{"formula": "fluorite-type lutetium dihydride", "case": "(110)-plane biaxial strain: +1.5%", "xc": "r2SCAN+D3(BJ)", "density of states within about 0.2 eV of the Fermi level [states/eV per atom]": 0.184, "mean Fermi velocity [10⁵ m/s]": 7.627, "energy relative to the unstrained cell [meV/atom]": 2.827, "mean in-plane stress, positive in tension [GPa]": 3.418}
{"formula": "ZrNbW₂N₄", "sg": "Pmm2, orthorhombic", "case": "(001)-plane biaxial strain: -1.5%", "xc": "PBEsol", "density of states within about 0.2 eV of the Fermi level [states/eV per atom]": 0.247, "energy relative to the unstrained cell [meV/atom]": 10.35, "mean in-plane stress, positive in tension [GPa]": -10.64}